DFT results

V<sub>2</sub>RuIr (space group Amm2, orthorhombic), 193Ir Mössbauer spectroscopy
functional: DFT-r2SCAN
Ir isomer shift relative to Ir metal: 1.55 mm/s

Y2HfIr2In3 (space group Amm2), 193Ir Mössbauer spectrum
functional: DFT-r2SCAN
Ir isomer shift relative to Ir metal: 1.58 mm/s

Hf<sub>2</sub>IrAl<sub>3</sub> (space group P6<sub>3</sub>/mmc, hexagonal), 193Ir Mössbauer spectroscopy
functional: DFT-r2SCAN
Ir isomer shift relative to Ir metal: 0.49 mm/s

monoclinic Ag3IrCl7 (space group Cm), iridium-193 Mössbauer spectra
functional: r2SCAN+rVV10
Ir isomer shift relative to Ir metal: -1.51 mm/s

VIrB<sub>3</sub> (space group Cmcm, orthorhombic), 193Ir Mössbauer spectroscopy
functional: DFT-r2SCAN
Ir isomer shift relative to Ir metal: -0.88 mm/s

PbIr<sub>2</sub>O<sub>6</sub> (space group P-31m, trigonal), 193Ir Mössbauer spectroscopy
functional: DFT-r2SCAN
Ir isomer shift relative to Ir metal: -0.25 mm/s

Y<sub>4</sub>Fe<sub>3</sub>IrSi<sub>4</sub> (space group P-4m2, tetragonal), 193Ir Mössbauer spectroscopy
functional: DFT-r2SCAN
Ir isomer shift relative to Ir metal: 0.72 mm/s

Mg<sub>2</sub>IrGa<sub>6</sub> (space group P-3m1, trigonal), 193Ir Mössbauer spectroscopy
functional: DFT-r2SCAN
Ir isomer shift relative to Ir metal: -0.54 mm/s

Cs<sub>2</sub>NiIrO<sub>6</sub> (space group P-3m1, trigonal), 193Ir Mössbauer spectroscopy
functional: DFT-r2SCAN
Ir isomer shift relative to Ir metal: 1.02 mm/s

Co2Ni2Ir (space group C2/m), 193Ir Mössbauer spectrum
functional: DFT-r2SCAN
Ir isomer shift relative to Ir metal: 0.85 mm/s

TiIrCu (space group Cmcm, orthorhombic), 193Ir Mössbauer spectroscopy
functional: DFT-r2SCAN
Ir isomer shift relative to Ir metal: 1.85 mm/s

Sr<sub>2</sub>RhIrSn<sub>4</sub> (space group Amm2, orthorhombic), 193Ir Mössbauer spectroscopy
functional: DFT-r2SCAN
Ir isomer shift relative to Ir metal: -0.25 mm/s